## Ag3Al2Cu, slab model of the (110) surface, thickness t ≈ 9 Å (ordered-cell indices)
BEEF-vdW results
electron work function: 4.63 eV

## rhombohedral HfMgO3(10-11) (R-3), 13.1 Å slab
r²SCAN+D3(BJ) results
conduction band minimum below the vacuum level: 2.21 eV